Simulation summary

Calculations on W3MoS8 (Imm2) (-1% biaxial strain in the (010) plane) with rev-vdW-DF2 yield a reciprocal of the direction-averaged inverse hole effective mass of 0.765 m_e, an E(ε) − E(0) of 3.487 meV per atom and an avg. in-plane stress (+ = tension) of -2.987 GPa. Calculations on corundum-type In2O3 (R-3c) (-4.5% uniaxial strain along [1-100]) with DFT (PBEsol) (remark: doubtful) yield a reciprocal of the direction-averaged inverse hole effective mass of 1.339 m_e. With rVV10, we obtain for C<sub>26</sub>H<sub>26</sub>S<sub>2</sub> (P-1) (at a pressure of 2 GPa) (remark: doubtful: the cell isn't fully relaxed) a reciprocal of the direction-averaged inverse hole effective mass of 1.393 m_e. With r2SCAN meta-GGA, we obtain for indium bismuth vanadium oxide (InBiV<sub>2</sub>O<sub>8</sub>) (I-4) a reciprocal of the direction-averaged inverse hole effective mass of 3.601 m_e. Calculations on As<sub>2</sub>S<sub>2</sub>Se (R-3m) (in the unit cell of Sc<sub>2</sub>S<sub>2</sub>Se) with rev-vdW-DF2 yield a reciprocal of the direction-averaged inverse hole effective mass of 0.465 m_e, a polycrystalline shear modulus in the Voigt-Reuss-Hill approximation of 23.49 GPa, a Young's modulus (Voigt–Reuss–Hill average) of 56.15 GPa, a single-crystal elastic constant C11 of 99.27 GPa and a single-crystal elastic constant C12 of 25.50 GPa. With BEEF-vdW, we obtain for CaSi<sub>4</sub>O<sub>4</sub> (I4<sub>1</sub>/amd) a reciprocal of the direction-averaged inverse hole effective mass of 1.033 m_e. With HSE06+D3(BJ), we obtain for C<sub>2</sub>H<sub>2</sub>N<sub>4</sub>O<sub>12</sub> (P2<sub>1</sub>/c) (under biaxial strain of +2.4% in the (010) plane) (remark: doubtful) a reciprocal of the direction-averaged inverse hole effective mass of 4.423 m_e. Calculations on K2LiGaF6 (Fm-3m) (at 5 GPa) with HSE06 hybrid DFT (remark: doubtful) yield a reciprocal of the direction-averaged inverse hole effective mass of 2.473 m_e. With AM05, we obtain for Rb2LiAsF6 (Fm-3m) (remark: doubtful) a reciprocal of the direction-averaged inverse hole effective mass of 2.693 m_e. With DFT (PBEsol), we obtain for Ba<sub>2</sub>Sb<sub>2</sub>O<sub>7</sub> (C2/m) (in the unit cell of Ba<sub>2</sub>As<sub>2</sub>O<sub>7</sub>) a reciprocal of the direction-averaged inverse hole effective mass of 1.408 m_e. With DFT (PBEsol), we obtain for AgCuZnSiSe<sub>4</sub> (I-4) (remark: doubtful: the gap is so narrow that the bands may be inverted) a reciprocal of the direction-averaged inverse hole effective mass of 0.139 m_e. Calculations on C8H8Br4 (P21/c) (+2.25% biaxial strain in the (001) plane) with rVV10 yield a reciprocal of the direction-averaged inverse hole effective mass of 1.581 m_e, an E(ε) − E(0) of 1.037 meV per atom and an avg. in-plane stress (+ = tension) of 0.522 GPa.